Calculated properties

According to r2SCAN, Ag₂As₃Se₆ [C2/m] has a Bader volume averaged over Ag sites of 18.8 Å^3, a Bader volume averaged over As sites of 17.2 Å^3 and a Bader volume averaged over Se sites of 26.3 Å^3.
According to r2SCAN+U, the cesium nickel palladium fluoride Cs₂Ni₃PdF₁₂ [R3̄m] has a Bader volume averaged over Cs sites of 37.2 Å^3, a Bader volume averaged over Ni sites of 8.6 Å^3, a Bader volume averaged over Pd sites of 10.6 Å^3 and a Bader volume averaged over F sites of 14.0 Å^3.
According to r2SCAN+rVV10, AuClS [P1̄] has a Bader volume averaged over Au sites of 23.5 Å^3, a Bader volume averaged over S sites of 20.3 Å^3 and a Bader volume averaged over Cl sites of 26.8 Å^3.
At the r2SCAN level, the lanthanum zinc oxide La₄Zn₃O₉ [Pnma] shows a Bader volume averaged over La sites of 18.5 Å^3, a Bader volume averaged over Zn sites of 9.3 Å^3 and a Bader volume averaged over O sites of 13.4 Å^3.
At the r2SCAN+U level, the potassium manganese tin oxide K₂MnSn₃O₈ [R3m] shows a Bader volume averaged over K sites of 21.2 Å^3, a Bader volume averaged over Mn sites of 10.9 Å^3, a Bader volume averaged over Sn sites of 10.5 Å^3 and a Bader volume averaged over O sites of 16.1 Å^3.
According to r2SCAN+U+rVV10, the cesium cobalt bromide Cs₆Co₃Br₁₄ [P1] has a Bader volume averaged over Cs sites of 38.8 Å^3, a Bader volume averaged over Co sites of 12.8 Å^3 and a Bader volume averaged over Br sites of 40.3 Å^3.
At the r2SCAN level, the hafnium chromium telluride Hf₆CrTe₂ [P6̄2m] shows a Bader volume averaged over Hf sites of 18.2 Å^3, a Bader volume averaged over Cr sites of 20.0 Å^3 and a Bader volume averaged over Te sites of 29.1 Å^3.
At the r2SCAN+rVV10 level, the calcium lanthanum phosphide CaLa₄P₅ [Immm] shows a Bader volume averaged over Ca sites of 14.4 Å^3, a Bader volume averaged over La sites of 22.2 Å^3 and a Bader volume averaged over P sites of 33.8 Å^3.
According to r2SCAN, intermetallic YVNi₂Sn₂ [Pmn2₁] has a Bader volume averaged over Y sites of 15.4 Å^3, a Bader volume averaged over V sites of 12.3 Å^3, a Bader volume averaged over Ni sites of 17.4 Å^3 and a Bader volume averaged over Sn sites of 25.2 Å^3.
At the r2SCAN+rVV10 level, AuGeTe₃Y [Cmcm] shows a Bader volume averaged over Y sites of 15.9 Å^3, a Bader volume averaged over Au sites of 23.3 Å^3, a Bader volume averaged over Ge sites of 22.9 Å^3 and a Bader volume averaged over Te sites of 36.5 Å^3.
At the r2SCAN level, the lithium molybdenum sulfide Li₂Mo₃S₄ [P1] shows a Bader volume averaged over Li sites of 3.7 Å^3, a Bader volume averaged over Mo sites of 13.4 Å^3 and a Bader volume averaged over S sites of 25.2 Å^3.
At the r2SCAN+rVV10 level, the barium tantalum oxide Ba₃Ta₂O₇ [Cmmm] shows a Bader volume averaged over Ba sites of 34.2 Å^3, a Bader volume averaged over Ta sites of 9.4 Å^3 and a Bader volume averaged over O sites of 14.0 Å^3.
At the r2SCAN+rVV10 level, RbTlIn2I6 [R3] shows a Bader volume averaged over Rb sites of 32.8 Å^3, a Bader volume averaged over Tl sites of 37.4 Å^3, a Bader volume averaged over In sites of 23.4 Å^3 and a Bader volume averaged over I sites of 51.8 Å^3.
According to r2SCAN, Hf2ZnB2 [Cmmm] has a Bader volume averaged over Hf sites of 13.2 Å^3, a Bader volume averaged over Zn sites of 17.5 Å^3 and a Bader volume averaged over B sites of 10.6 Å^3.
At the r2SCAN level, Y4GaAsSe2 [P2/m] shows a Bader volume averaged over Y sites of 16.3 Å^3, a Bader volume averaged over Ga sites of 34.0 Å^3, a Bader volume averaged over As sites of 33.5 Å^3 and a Bader volume averaged over Se sites of 32.9 Å^3.
According to r2SCAN, intermetallic Ni₄PtZn₃ [Pmma] has a Bader volume averaged over Ni sites of 11.4 Å^3, a Bader volume averaged over Pt sites of 17.4 Å^3 and a Bader volume averaged over Zn sites of 11.0 Å^3.
According to r2SCAN, the yttrium zirconium niobium nitride Y₃Zr₂NbN₆ [C2/m] has a Bader volume averaged over Y sites of 12.6 Å^3, a Bader volume averaged over Zr sites of 11.3 Å^3, a Bader volume averaged over Nb sites of 12.5 Å^3 and a Bader volume averaged over N sites of 13.6 Å^3.
According to r2SCAN+rVV10, Bi₂Sb₃TeY₆ [C2/m] has a Bader volume averaged over Y sites of 17.1 Å^3, a Bader volume averaged over Bi sites of 44.0 Å^3, a Bader volume averaged over Sb sites of 42.5 Å^3 and a Bader volume averaged over Te sites of 42.0 Å^3.
At the r2SCAN level, PdAg14Au [Amm2] shows a Bader volume averaged over Pd sites of 17.4 Å^3, a Bader volume averaged over Ag sites of 16.9 Å^3 and a Bader volume averaged over Au sites of 19.5 Å^3.
At the r2SCAN level, the titanium vanadium boride TiVB₂ [Amm2] shows a Bader volume averaged over Ti sites of 8.8 Å^3, a Bader volume averaged over V sites of 10.0 Å^3 and a Bader volume averaged over B sites of 10.0 Å^3.
At the r2SCAN+U+rVV10 level, NiCl₂·4H₂O [P2₁/c] shows a Bader volume averaged over Ni sites of 9.3 Å^3, a Bader volume averaged over O sites of 15.4 Å^3, a Bader volume averaged over H sites of 1.9 Å^3 and a Bader volume averaged over Cl sites of 28.5 Å^3.
According to r2SCAN, Nb₂O₁₂P₃ [C2/c] has a Bader volume averaged over Nb sites of 9.5 Å^3, a Bader volume averaged over P sites of 2.8 Å^3 and a Bader volume averaged over O sites of 16.5 Å^3.
According to r2SCAN, Sr2Cu16Zn [R3m] has a Bader volume averaged over Sr sites of 17.1 Å^3, a Bader volume averaged over Cu sites of 13.9 Å^3 and a Bader volume averaged over Zn sites of 13.1 Å^3.
At the r2SCAN+rVV10 level, KTl2AcBr6 [P21/c] shows a Bader volume averaged over K sites of 21.5 Å^3, a Bader volume averaged over Tl sites of 33.2 Å^3, a Bader volume averaged over Ac sites of 25.3 Å^3 and a Bader volume averaged over Br sites of 42.6 Å^3.
At the r2SCAN level, moganite (silicon dioxide) shows a Bader volume averaged over Si sites of 2.7 Å^3 and a Bader volume averaged over O sites of 17.6 Å^3.
According to r2SCAN, lithium tungsten oxide-I has a Bader volume averaged over Li sites of 3.1 Å^3, a Bader volume averaged over W sites of 11.5 Å^3 and a Bader volume averaged over O sites of 18.3 Å^3.
According to r2SCAN, the rubidium cobalt osmium phosphide RbCoOsP₂ [I4̄m2] has a Bader volume averaged over Rb sites of 25.6 Å^3, a Bader volume averaged over Co sites of 12.0 Å^3, a Bader volume averaged over Os sites of 19.2 Å^3 and a Bader volume averaged over P sites of 22.1 Å^3.
At the r2SCAN level, TiFeGa5 [P4/mmm] shows a Bader volume averaged over Ti sites of 11.1 Å^3, a Bader volume averaged over Fe sites of 12.9 Å^3 and a Bader volume averaged over Ga sites of 16.5 Å^3.
At the r2SCAN level, C₂Hf₄InP [P6̄m2] shows a Bader volume averaged over Hf sites of 13.2 Å^3, a Bader volume averaged over In sites of 28.3 Å^3, a Bader volume averaged over C sites of 14.6 Å^3 and a Bader volume averaged over P sites of 20.9 Å^3.
According to r2SCAN, intermetallic Mg₄NiBi [C2/c] has a Bader volume averaged over Mg sites of 9.0 Å^3, a Bader volume averaged over Ni sites of 39.5 Å^3 and a Bader volume averaged over Bi sites of 58.3 Å^3.
At the r2SCAN+rVV10 level, Fr₃GeS₃ [C2/m] shows a Bader volume averaged over Fr sites of 42.8 Å^3, a Bader volume averaged over Ge sites of 15.5 Å^3 and a Bader volume averaged over S sites of 36.0 Å^3.
At the r2SCAN level, Y3Mg3ZnGa2 [P-62m] shows a Bader volume averaged over Y sites of 18.3 Å^3, a Bader volume averaged over Mg sites of 8.5 Å^3, a Bader volume averaged over Zn sites of 43.3 Å^3 and a Bader volume averaged over Ga sites of 39.2 Å^3.